According to DFT (r2SCAN), a normal As-As bond with an extra F atom near the Al2O3/GaAs(001) interface with As termination (1.0 Å beneath the top (001) surface of GaAs, As-terminated, in contact with Al2O3, interface 1) (remark: one site in one model; the passivant doesn't stay bonded at the defect; the defect moves or rebonds away from this site; includes a wider rearrangement of the stack; not checked against measurements) has a F dissociation energy to an interstitial site 8.9 Å into GaAs, EF at EV of GaAs (positive if bound) of 2.29 eV, an Eb (positive = bound) vs. F_i at 8.9 Å depth in GaAs, EF = (EV + EC)/2 of GaAs of 2.29 eV and a ΔEb (positive if bound) with respect to F_i 8.9 Å deep in the GaAs, EF = E_CBM(GaAs) of 2.29 eV.